DFT results

We ran r2SCAN meta-GGA on Pd2RhSc8(001) surface (No. 12) (top layer half a plane of ScPd, then Sc) and found that its workfunction is 3.16 eV.

When the (100) surface of Nb4NiSi (P4/mcc) (ending in half a plane of Ni over Nb) is calculated with r2SCAN meta-GGA, the workfunction is 4.09 eV.